{"formula": "H interstitial defect in amorphous InGaZnO4, cooling rate = 270 K/ps", "case": "q = -1, O–H group with O–In = 2.18, 2.23 Å and H···O = 1.73 Å to the next O", "xc": "r2SCAN", "remark": "a learned potential made the glass; this method's wavenumbers just missed their lab check", "ω(O-H), harmonic stretch [cm^-1]": 3173, "d(O–H) [Å]": 0.992, "Bader charge of H [e]": 0.61}